DFT results

- ordered In0.25Ga0.5Al0.25Sb [Cm, no. 8]: HSE06@PBE calculated band gap 0.80 eV